Calculated properties

orthorhombic HfZrSr₂O₆ (space group Amm2, #38), input geometry with Cm symmetry; vdW-DF-C09 (remark: doubtful: it includes the strain energy of another functional's geometry); ΔE relative to Amm2 -0.01 meV/atom
PbZrO3 (space group Pnma); revPBE (remark: doubtful: it includes the strain energy of another functional's geometry); ΔE relative to Amm2 10.25 meV/atom